Crystal; System; Method; Remark; Energy of the adsorbed products relative to the separated reactants, with surface annealing [eV]
Mo(cht)(CO)2*-decorated amorphous HfO2 (6.7 OH per nm²), made by Mo(cht)(CO)3 → Mo(cht)(CO)2* + CO; reaction Mo(cht)(CO)2* + H2 → MoH(CO)2(cht·H)*, 1.19 nm² cell; ωB97M-V//r²SCAN+rVV10; "not checked against measurements; one patch of a glass that a learned potential made; the precursor's own reaction is doubtful; the reference surface relaxed to a lower form; the surface rearranged as it relaxed"; 0.23